Simulation summary

Task: estimate the r²SCAN+rVV10 result for a free-standing ZrO2 slab (parent phase: antipolar orthorhombic Pbca, orientation: (001), cation layers: 6) (indexed with a = 10.1 Å, b = 5.3 Å, c = 5.1 Å, clean slab biaxially strained by -3%) (remark: not checked against measurements; it may have no barrier to the lower form; only metastable).
Answer: σ_surf along the 5.11 Å cell vector (tension-positive convention) 3.52 N/m, surface stress ⊥ 5.11 Å cell edge (+ tensile, − compressive) 3.20 N/m and shear surface stress along the 5.11 Å cell edge (absolute value) 0.01 N/m

Q: What does r²SCAN ΔSCF on r²SCAN+rVV10 geometries give for a Sn atom (bonded to 4 N, and to O of the surface) of intact adsorbed Sn(NMe2)4 on HfO2(-111) (monoclinic, hydroxylated, 2.3 terminal OH nm⁻² + 2.3 bridging OH nm⁻²) (0.76 nm⁻² coverage) (remark: its lab check passed, but had no case like this; its calibration, in a metal, may not carry over; at best metastable, as a reacted form is lower)?
A: The Sn 3d5/2 BE (vs. E_vac of the adsorbate-free surface, one-point calibration to experiment) is 491.24 eV.

Task: estimate the rev-vdW-DF2 on r²SCAN+rVV10 geometries result for the reaction Si-C + HCl → Si-Cl + H-C of one molecule with one Si-C bond in hydrogenated amorphous silicon-carbon alloy (a-SiC:H) with 42 at.% H (model composition Si40C44H60) (site: one bond selected for low TS energy, length: 1.9 Å, attacked Si neighbours: 4 C, leaving C neighbours: 4 Si, angles to the bond at C: 84°, 104°, 136°) (remark: not checked against measurements; the glass is a bond-switching model).
Answer: insertion energy of the intact molecule from the gas phase to a site beside the bond in the empty glass -0.18 eV

Q: What does HSE06 on r²SCAN geometries give for an O atom (bonded to 3 Ga; 2.26 Å from the defect) at an O vacancy (charge +2; the missing O was bonded to 1 In and 2 Ga; nearest metals In at 1.9 Å, Ga at 2.0 Å, Ga at 2.6 Å, Ga at 2.7 Å and In at 3.3 Å) in amorphous In-Ga oxide (In:Ga = 1:5) (remark: such values missed their lab check; a learned potential made the glass; includes a lasting rearrangement of the glass)?
A: The ¹⁷O QCC (C_Q) is 6.42 MHz.

Task: estimate the DFT (r2SCAN) result for an O atom (bonded to 1 In and 3 Zn; 2.86 Å from the defect) at an O vacancy (charge 0; the missing O was bonded to 2 In and 2 Zn; nearest metals Zn at 1.5 Å, Zn at 1.6 Å, In at 2.3 Å, In at 2.6 Å and Zn at 2.9 Å) in amorphous indium zinc oxide with an atomic In:Zn ratio of 1:2 (remark: such values missed their lab check; a learned potential made the glass).
Answer: ¹⁷O QCC (C_Q) -2.50 MHz and η (EFG) 0.77

Q: What does HISS give for oxygen vacancy near the a-SiO2/a-InGaZnO4 interface (0.8 Å into the amorphous InGaZnO4 from interface 1, total charge +2, reaction: among the atoms of H in the O vacancy + H on a nearby anion, a step that breaks Zn-O, Zn-O, O-H and Si-H and forms Ga-O, Zn-O, Zn-O, O-H and Si-H) (remark: one path at one site in one model; a more direct path may be much lower; may include a change elsewhere in the stack; only one step of a longer route, starting from an intermediate; the reactants have a lower arrangement; not checked against measurements)?
A: The forward reaction barrier is 1.19 eV.

Task: estimate the DFT (r2SCAN) result for a near-interfacial As vacancy in the Al2O3/GaAs(001) heterostructure (Ga-terminated substrate) (1.7 Å into the GaAs from interface 1, the upper cation-terminated (001) face of GaAs against Al2O3, at a site bonded to 4 Ga, Fermi level at the VBM of GaAs, against grey As) (remark: one site in one model; the defect moves or rebonds away from this site; not checked against measurements).
Answer: formation energy (q = -2) 4.81 eV and formation energy (q = -3) 5.30 eV

Task: estimate the DFT (r2SCAN) result for substitutional Ta on the Ni site at the Σ3 (112)[1-10] symmetric tilt grain boundary of CsCl-type NiAl (substitutional at the most compressed Ni site, one solute per 0.80 nm²) (remark: not checked against measurements).
Answer: segregation energy relative to a substitutional site in bulk NiAl (negative = favorable segregation) 0.15 eV